At the r2SCAN on r2SCAN+rVV10 geometries level, a surface Ru atom (bonded to O and 9 Ru, and to C of the adsorbate; 1.0 Å below the adsorbate-free surface's top heavy atom; one of 2 alike) beside reacted AlMe3 (split into C2H6Al (on O and Ru) and CH3 (on Ru)) on Ru(0001)-(2×2) with 0.25 ML of O in hcp sites (coverage 0.99 per nm²) (remark: other products may be lower) shows a ground-state q_Bader(Ru) of 0.30 e and a Bader charge on Ru in the core-hole state, including the charge of the hole of -0.02 e.